Calculated properties

formula  system  method  remark  result
clean (100)-oriented TiN surface  reaction MoCl5 → MoCl4* + Cl* at a full inhibitor layer of butanethiol (bound by BuSH → C4H9S* + ½ H2; 5.6 per nm²), cell footprint 1.78 nm², gas pressure set to 10 Pa  transition-state theory on rev-vdW-DF2//r²SCAN+rVV10  not checked against measurements; from a constrained structure, not a true saddle; its electronic state is in doubt; other bonds change too; the inhibitors move aside, over an unknown barrier; the reference layer relaxed to a lower form; the top may be a constrained point on the way into the layer; with estimated vibrations  log10 of the reverse rate constant in s⁻¹ (400 °C) -0.7
W (110), bare  reaction HfCp2Cl2 → Hf(C5H5)2Cl* + Cl* (HfCp2Cl2 = dichlorobis(cyclopentadienyl)hafnium) at a full inhibitor layer of acetic acid (bound by AcOH → C2H3O2* + ½ H2; 7.4 per nm²), less one molecule per cell,, cell footprint 1.48 nm², gas pressure set to 10 Pa  transition-state theory on optB88-vdW//r²SCAN+rVV10  not checked against measurements; a product has no bond to the surface, and might desorb; from a constrained structure, not a true saddle; the inhibitors move aside, over an unknown barrier; with estimated vibrations  log10 of the reverse rate constant in s⁻¹ (250 °C) 3.3
bare Ru(0001)  reaction Ti(NMe2)4 → C8H23N4Ti* + H* (by C-H scission; Ti(NMe2)4 = tetrakis(dimethylamido)titanium) at a full inhibitor layer of butanethiol (bound by BuSH → C4H9S* + ½ H2; 5.7 per nm²), less one molecule per cell,, 1.57 nm² cell, gas at 10 Pa  transition-state theory on r²SCAN+rVV10  not checked against measurements; a product has no bond to the surface, and might desorb; an unconfirmed saddle; with estimated vibrations  log10 of the reverse rate constant in s⁻¹ (250 °C) 1.3